First-principles data

1. GaAl (space group C2/m), (100) surface, 18.9 Å film: DFT-PBEsol (remark: doubtful: the k-mesh, or the interpolation on it, may be too coarse) density of states N(E) averaged over approximately E<sub>F</sub> ± 0.2 eV 0.373 states/eV per atom
2. CoVSi (space group Pnma, no. 62), (100) slab, 8.9 Å thick film: DFT-PBE density of states N(E) averaged over approximately E<sub>F</sub> ± 0.2 eV 0.852 states/eV per atom
3. CoPdSi2 (space group P21/m), (010) surface, 8.2 Å film: DFT-PBE density of states N(E) averaged over approximately E<sub>F</sub> ± 0.2 eV 0.522 states/eV per atom
4. NiCoAs<sub>2</sub> (space group Pnnm, no. 58), (010) slab, 12.5 Å thick film: DFT-PBEsol density of states N(E) averaged over approximately E<sub>F</sub> ± 0.2 eV 0.581 states/eV per atom